Simulation summary

ordered Sn0.6Ge0.4 (space group F222), Al on the Sn site (site 2 of 3), 1 in 18; DFT-r2SCAN; average DOS within approximately ±0.4 eV of the Fermi level 0.118 states/eV per atom
(100)-oriented Ca3Zn surface (space group Pnma), 11.8 Å film; DFT-r2SCAN; average nearest-neighbour interatomic distance 3.076 angstrom; distance between the top and bottom atomic planes of the slab 10.52 angstrom; minimum nearest-neighbour distance 3.015 angstrom
Ba2TiRuO6 (space group P4/mmm), neutral O interstitial, 30-atom cell, from the pure elements; DFT-HSE06 (remark: doubtful: it includes the strain energy of another functional's geometry); E_form 1.9 eV
ScTlGeCl6, (11-20) film, about 10 Å thick (on the ordered crystal's own axes); N12-SX; calculated E_gap 4.1 eV
Ga2AlN3 (space group P-4m2), neutral H interstitial defect, 48-atom cell, from the pure elements; DFT-PBEsol; E_form 2.8 eV
(001)-oriented HoTiGe surface (space group P4/nmm), 7.6 Å film; PBEsol+U (remark: doubtful: it includes the strain energy of another functional's geometry); surface energy γ 1.7 J/m^2
pyrite-type SiN2; DFT-HSE06; calculated E_gap 6.9 eV
(010)-oriented Rh2CuAl8 surface (space group C2/m), 6.8 Å film; DFT-PBEsol; work function Φ 4.4 eV